DFT results

[r²SCAN+SOC] Ir2Si in Pnma, Zn substituting for Si, 1 in 8: DOS near EF (about ±0.4 eV) = 0.462 states/eV per atom
[PET-OMAD-S (machine-learned potential)] TiMo8 in I4/mmm, neutral H interstitial, 27-atom cell, Ti-rich: defect formation enthalpy ΔHf = -0.1 eV
[GGA-PBEsol] CoAuIn in Imma: total magnetic moment per atom = 0.3 Bohr magnetons per atom
[GGA-PBEsol] IrZnGa(10-10) surface in P-62m, 14.4 Å thin film: DOS near EF (about ±0.2 eV) = 0.410 states/eV per atom
[HSE] Fe4Co(0001) surface in P-3m1, 19.2 Å thin film (remark: doubtful: it includes the strain energy of another functional's geometry): surface energy σ = 2.9 J m⁻²
[GGA-PBEsol] YLuCl3F3 in Fmm2 (remark: doubtful): hole effective mass (harmonic mean over directions) = 1.379 m0
[r²SCAN+D3(BJ)-ATM] RhZn2Al6(10-10) surface in P-62m, 18.4 Å thin film: WF = 4.5 eV
[r²SCAN] Sc3Co2Zn3 in P-62m, neutral Zn antisite on the Sc site (Zn_{Sc}), supercell of 24 atoms: mean outward relaxation of the nearest neighbours around the defect = -0.084 Å, maximum change in position of a host atom = 0.192 Å
[rVV10] Pt2S2SeTe in P3m1, neutral interstitial H (H_{i}), 36-atom simulation cell, with respect to the elemental phases: defect formation enthalpy ΔHf = 0.4 eV
[GGA-PBEsol] NaCuHgGeS4 in C2: mean atomic volume = 22 A^3/atom
[r²SCAN] HfRuGa5 in P4/mmm, substitutional Sc impurity at the Hf site (Sc_{Hf}), 1 in every 4 substituted: substitution energy E_sub = -0.8 eV
[r²SCAN] Mg2YNi(0 0 1) surface in Cmcm, 12.3 Å thin film: DOS near EF (about ±0.2 eV) = 0.521 states/eV per atom